- InGaZnO4 (amorphous, low density, 4.75 g/cm³), O atom (bonded to 2 In and 1 Ga at 1.82 to 2.15 Å), defect-free quenched configuration #2: r2SCAN with semicore states (remark: such values missed their lab check; a learned potential made the glass) ¹⁷O QCC (C_Q) 4.86 MHz